Computed values

Q: What does RPBE//rev-vdW-DF2 give for the reaction Si3H8* → SiH3SiH2SiH2* + H* on Si-terminated IrSi(011) (axes b < a < c) precovered with 4.4 PF3 per nm² (simulation cell of 1.57 nm² in the surface plane)?
A: The reverse activation energy relative to the separately adsorbed products is 1.30 eV and the transition-state energy referenced to the vapour-phase reactant is 2.17 eV.

Q: What does G0W0@ωB97X-D3(BJ)//ωB97X-D3(BJ) give for gaseous Hf(iPr)Cl3 (name: trichloro(isopropyl)hafnium) (remark: not checked against measurements)?
A: The binding energy of the occupied level numbered 13 from the HOMO, degenerate sets counted once is 19.2 eV, the binding energy of the occupied level numbered 14 from the HOMO, degenerate sets counted once is 22.6 eV, the binding energy of the occupied level numbered 15 from the HOMO, degenerate sets counted once is 24.7 eV and the binding energy of the occupied level numbered 16 from the HOMO, degenerate sets counted once is 24.8 eV.

Task: estimate the HSE06-D3(BJ)//r2SCAN+rVV10 result for the etch step (*O)3Si(OH) + HF(g) + NH3(g) → (*O)2SiF(OH) + *OH + NH3(g) (HF breaking the Si-O back bond, with NH3 as the proton's relay) on (10-10) face of α-quartz SiO2 carrying 7.6 vicinal silanol groups per nm² (periodic slab with a lateral area of 1.31 nm²) (remark: not checked against measurements; a proton is already shared or passed in the adsorbed state).
Answer: ΔE_ads of the co-adsorbed reactant pair (negative if favorable) -1.73 eV

Q: What does HSE06 on r2SCAN geometries give for heavily doped SiGe (F-43m) with 3.12% substitution of Ge by Cd ([Cd] = 7.3×10²⁰ cm⁻³) (ordered alloy, periodically repeated neutral dopants, lattice constants fixed at the undoped r2SCAN values, no SOC) (remark: not checked against measurements; unreliable, as the coarse k-mesh may polarize the carriers falsely; its carriers are neither clearly free nor bound)?
A: The magnetic moment per dopant atom is 2 Bohr magnetons, the Cd magnetic moment is 0.17 Bohr magnetons and the spin magnetic moment on the atoms coordinating Cd is 0.35 Bohr magnetons.

Q: What does LAK on r2SCAN geometries give for a Ga atom (bonded to 4 O; 2.63 Å from the defect) at an O vacancy with one H 3.2 Å away (charge -1; as H on metal; the missing O was bonded to 1 In and 2 Ga; the metals nearest to the vacant site are In at 1.7 Å, Ga at 1.7 Å, Ga at 2.2 Å, Ga at 2.6 Å and Ga at 3.5 Å) in amorphous In-Ga oxide (In:Ga = 1:1) (remark: such values missed their lab check; a learned potential made the glass; metals trap two of the electrons, and in HSE06 such forms are almost never as stable as charge +1; includes a lasting rearrangement of the glass)?
A: The ⁷¹Ga quadrupole coupling C_Q (eQV_zz/h) is -15.1 MHz.

Q: What does r2SCAN+rVV10 + transition-state theory with a kT/h prefactor give for near-interface V_O, SiO2 on Si-strained Si0.75Ge0.25(001) (5.7 Å into the amorphous SiO2 from interface 1, total charge 0, reaction: Si-Si + a free H atom → Si• + H-Si, or a bridge of H) (remark: one path at one site in one model; not checked against measurements)?
A: The log10(k_rev/s⁻¹) with zero-point energy correction at 125 °C is -5.4 and the log10(k_rev/s⁻¹) with zero-point energy correction at 400 °C is 2.3.

Q: What does LDA on r2SCAN+rVV10 geometries give for a Pbcn ZrO2 (100) slab in vacuum (6 cation layers) (reference cell for hkl: 5.0 × 5.6 × 5.2 Å, adsorbate loading per face: 1 HF per 29 Å²) (remark: not checked against measurements; the Pbcn crystal isn't quite a minimum; the bare film is only metastable)?
A: The average adsorption energy E_ads per HF molecule, referenced to the clean slab (negative if favourable) is -2.974 eV.

Task: estimate the DFT-r2SCAN result for an O atom (bonded to 2 In and 1 Ga; 3.65 Å from the defect) at interstitial H (charge -1; as H on metal; nearest metals Zn at 1.6 Å, In at 1.9 Å, In at 3.0 Å, In at 3.4 Å and In at 3.5 Å) in amorphous In-Ga-Zn oxide (In:Ga:Zn = 3:1:1) (remark: not checked against measurements; a learned potential made the glass; usually not the lowest form at this charge; without the cell's charged background, about 0.2 eV higher per unit of positive charge; with the core hole its sign may differ).
Answer: ΔE_B(O 1s, initial state) with respect to the pristine-film O average -0.23 eV and O 1s BE shift (initial state only, same atom, defective minus pristine) 0.11 eV

Q: What does DFT-r2SCAN give for cubic boron monoarsenide (F-43m) (under (001)[110] shear, all other stress components relaxed) (remark: not checked against measurements)?
A: The γ_eng at τ_peak is 26.2 %.

Q: What does binary-encounter-Bethe (BEB) theory on G0W0 levels//ωB97X-D3(BJ) give for gaseous TiF4(PH3) (name: tetrafluoro(phosphine)titanium) (remark: not checked against measurements)?
A: The total electron-impact ionization cross section Q_ion(12 eV) is 0.0416 Å², the total electron-impact ionization cross section Q_ion(15 eV) is 0.368 Å², the total electron-impact ionization cross section Q_ion(20 eV) is 2.66 Å², the total electron-impact ionization cross section Q_ion(30 eV) is 6.56 Å², the total electron-impact ionization cross section Q_ion(50 eV) is 10.3 Å² and the total electron-impact ionization cross section Q_ion(70 eV) is 11.7 Å².

Q: What does HSE06 (relaxed in HSE06) give for interstitial H in amorphous In-Si-Zn oxide (In:Si:Zn = 3:1:2) (Fermi level at the conduction band minimum, against ½H2) (remark: a learned potential made the glass; the activation energy is too high, to judge by measurements on In-Ga-Zn oxides)?
A: The standard deviation over samples of the lowest formation energy plus long-range migration barrier, charge +1 is 0.08 eV.

Q: What does DD-PBE0 give for fluorine substituting for oxygen in amorphous InGaZnO4 with a low density of 4.75 g/cm³ (fourfold-coordinated O site, originally 1.88 Å from Ga, 2.01 Å from Zn, 2.26 and 2.45 Å from two In, Fermi level at the bottom of the conduction band, ½F2 and ½O2 as references) (remark: a learned potential made the glass; not checked against measurements; one site in one model; includes a lasting rearrangement of the glass)?
A: The formation energy in charge state +1 is -0.39 eV.